{"formula": "TaN(100) (cubic, clean, distorted)", "case": "surface Ta atom (bonded to 5 N, and to O of the adsorbate; level with the adsorbate-free surface's top heavy atom; one of 2 alike) beside reacted O2 (split into 2 × O (on Ta)), coverage = 0.65/nm2", "xc": "RPBE ΔSCF on r2SCAN+rVV10 geometries", "remark": "its lab check passed, but had no case like this; the thin slab distorts; the surface is metastable, as it has a lower form; the slab is probably too thin, so it may be 0.4 eV off; its calibration, in a metal, may not carry over; other products may be lower", "Ta 4f7/2 binding energy (referenced to the Fermi level, calibrated to one measured line) [eV]": 24.31}